Computed values

crystal & case & theory & remark & log10 of the net turnover frequency in s⁻¹ at 150 °C, neglecting competing reactions & log10 of the net turnover frequency in s⁻¹ at 250 °C, neglecting competing reactions & log10 of the net turnover frequency in s⁻¹ at 350 °C, neglecting competing reactions & log10 of the net turnover frequency in s⁻¹ at 450 °C, neglecting competing reactions \\
\hline
amorphous TiO$_2$ surface with an OH density of 4.1 nm⁻² & reaction O-H* + butanal → O-(butanal·H)*, 1.46 nm² supercell, gas pressure 10 Pa & transition-state theory on r2SCAN+rVV10 & this method missed its lab check on sticking probabilities; one patch of a glass that a learned potential made; the product can fall back, so it assumes a further step that takes 1 s & -4.5 & -6.2 & -7.5 & -8.4 \\